Simulation summary

Cu in Fm-3m, (111) surface, 10.3 Å film by GGA-PBEsol => DOS near E$_F$ (about ±0.2 eV) 0.318 states/eV per atom